Calculated properties

La3RhSn3Ge2 (P-62m)
functional: r2SCAN meta-GGA
main component V_zz of the EFG tensor at La: 3.38 ×10²¹ V/m²
η_Q(La): 0.05
magnitude of e²qQ/h at the La site: 16.8 MHz
max. NQR freq. (La): 3.61 MHz
main component V_zz of the EFG tensor at Rh: 3.01 ×10²¹ V/m²
η_Q(Rh): 0.00